Computed values

With r²SCAN, we obtain for La2Ir3Pd2B4 (Fmmm, orthorhombic) a color coordinate L* of 72, a color coordinate a* of 1, a CIELAB b* of 7 and a C* of 7.

With r²SCAN, we obtain for Ag3Au12Sn (P4/mmm, tetragonal) a color coordinate L* of 85, a color coordinate a* of 7, a CIELAB b* of 12 and a C* of 14.

With r²SCAN, we obtain for Sr2Cu4Sb3As (P-4m2, tetragonal) a color coordinate L* of 66, a color coordinate a* of -1, a CIELAB b* of -11 and a C* of 11.

Calculations on Sr2PtAg2 (Cmcm, orthorhombic) with r²SCAN yield a color coordinate L* of 74, a color coordinate a* of 1, a CIELAB b* of 5 and a C* of 5.